We ran DFT (PBEsol) on Ge2Te (C2/m, no. 12) and found that its cell volume per atom is 26 Å³ per atom. We ran DFT (PBEsol) on Sr2FeO4 (I4/mmm, no. 139) (moments aligned in the same direction) and found that its cell volume per atom is 13 Å³ per atom. When GaAlBP3 (Cm, no. 8) is calculated with HSE06 hybrid DFT, the cell volume per atom is 17 Å³ per atom. When Nb2Co3Cu (R-3m) is calculated with HSE12, the cell volume per atom is 13 Å³ per atom.